amorphous In-Ga-Zn oxide (In:Ga:Zn = 3:2:1), In atom (bonded to 6 O at 2.05 to 2.27 Å), defect-free, quenched sample 1 by LAK on r2SCAN geometries (remark: such values missed their lab check, which had only other elements; a learned potential made the glass) => ¹¹⁵In nuclear quadrupole coupling constant (C_Q) 204 MHz
gas-phase reaction MoCl5 + Si(OH)(CH3)(OSiH3)2 → Mo(OSi(CH3)(OSiH3)2)Cl4 + HCl, second reactant: a molecular model of a silanol beside a methyl; surface modeled: a low-k organosilicate by r2SCAN-D4//ωB97X-D3(BJ) (remark: not checked against measurements) => ΔH<sub>rxn</sub> at 298 K -46.3 kJ/mol
sigma-9 symmetric tilt boundary in face-centred cubic iridium ((221) plane, [1-10] rotation axis) by PBEsol + spin-orbit coupling + Landauer transport (remark: the same calculation in r2SCAN missed its lab check) => RA 0.673 fΩ m², mean reflection coefficient for electrons 55.8 %, Landauer–Büttiker conductance per unit area 0.8283 ×10¹⁵ S/m²
Mg_Si in the Ru(0001)/a-SiO<sub>2</sub>/Ru(0001) stack with 1.1 excess O per nm², 2.8 Å from the electrode's outer plane at interface 1, at a site bonded to 4 O, 10.5×10¹³ per cm² by hybrid DFT (HSE06) (remark: one site in one model; run without spin) => change in the electrode's Bader electron count caused by the defect -0.91, Bader charge on Mg 1.76 e
RuAl [Pm-3m], free-standing 0.63 nm thick (110) film, 3 atomic layers, with 7.9 O atoms/nm² adsorbed in an ordered layer on the top face, 300 K, current along [001] by DFT (r2SCAN) (remark: not checked against measurements; magnetic here, unlike the bulk, perhaps spuriously; functionals differ widely on its moments) => width-normalized ballistic conductance 8.43 G₀/nm, ballistic conductance per unit area 1.03 ×10¹⁵ S/m², (G<sub>bal</sub>/A)/(G<sub>bal</sub>/A)_bulk 0.815, conductivity normalised by its bulk value at the same constant τ 0.627, majority-spin ballistic conductance fraction G<sub>maj</sub>/(G<sub>maj</sub> + G<sub>min</sub>) 38 %, ballistic conductance normalized to the clean-film value in the same crystallographic direction 1.01
the reaction CH3CCH* → CH3CC* + H* on Ru(0001) by harmonic transition-state theory on optB88-vdW//rev-vdW-DF2 (remark: the same calculation in rev-vdW-DF2 missed its lab check on barriers) => log₁₀ of the forward rate constant k<sub>f</sub> (s⁻¹) at 200 °C 7.2, log₁₀ of the forward rate constant k<sub>f</sub> (s⁻¹) at 300 °C 8.3, log₁₀ of the forward rate constant k<sub>f</sub> (s⁻¹) at 400 °C 9.1, common logarithm of the rate constant of the back reaction in s⁻¹ per site, at 300 °C and unit coverages 6.8, log10 of the reaction probability per gas-surface collision at 300 °C 0.0
polar orthorhombic (Pca21) ZrO2 with Sc on 6.25% of the cation sites and Nb on 6.25% of the cation sites, stress-free, one quasi-random Zr28Sc2Nb2O64 cell, single domain, axis 1 the long one and 3 along the polarization as counted from fluorite by hybrid DFT (HSE06) (remark: not checked against measurements) => second-order elastic constant C11 328 GPa, second-order elastic constant C22 396 GPa, second-order elastic constant C33 390 GPa, second-order elastic constant C23 126 GPa, second-order elastic constant C13 89 GPa, second-order elastic constant C12 123 GPa
the reaction SiCl* + H* → HCl* + Si* on Cu(111) by optB88-vdW//rev-vdW-DF2 (remark: the same calculation in rev-vdW-DF2 missed its lab check; only an estimate, as no saddle converged) => activation energy relative to the separately adsorbed reactants 1.42 eV
superlattice of alternating rutile TiO<sub>2</sub> and GeO<sub>2</sub> layers in the (001) orientation, 3 and 1 cation planes in turn, stress-free, space group Amm2, the ideal rutile cell's axes a ≤ b by DFT (LDA) (remark: the same calculation in r2SCAN+rVV10 missed its lab check; the cell is polar, so this may be a frozen ferroelectric's response; undoped rutile TiO2 comes out much too soft) => soft TO mode frequency for E ∥ a 136 cm-1, ω<sub>soft</sub> (E ∥ b) 136 cm-1, soft-mode frequency along the c axis 123 cm-1, ratio of the soft-mode dielectric strength to the ionic permittivity along a 0.30, soft-mode share of the b-axis lattice permittivity 0.30, proportion of the ionic dielectric response along c arising from the soft phonon 0.58
(0001) face of alpha-quartz SiO<sub>2</sub> bearing 9.7 geminal silanols per square nanometer, etch step (*O)Si(OH)3 + H2O(g) + NH3(g) → *OH + NH3(g) + Si(OH)4(g) (H2O breaking the last Si-O back bond, with NH3 as the proton's relay; once the site has reacted with 1 H2O), 1.44 nm² cell by rev-vdW-DF2//r2SCAN+rVV10 (remark: r2SCAN+rVV10 missed its lab check on barriers; other bonds change too) => backward barrier from the surface-bound products 0.50 eV, overall reaction barrier, taken as the greatest climb from any state to a later one on the energy profile including desorption 2.05 eV
freestanding ZrO<sub>2</sub> membrane with (101) faces and 8 cation layers, derived from the polar oIII polymorph (Pca2_1), polar axis c, with 3 NH3 taken up on each face per 37 Å² cell by r2SCAN+rVV10 (remark: not checked against measurements; it may have no barrier to the lower form; only metastable) => relative change in interlayer spacing from the bulk value for cation layers 7 and 8 (layer 1 at the positive face of the polarisation) -4.6 %
boron-doped wurtzite AlN (4.17% of cation sites), (0001) film at -3% biaxial strain, one quasi-random Al46B2N48 cell by DFT (r2SCAN) (remark: not checked against measurements) => longitudinal acoustic velocity along c (open circuit) 11.90 km s⁻¹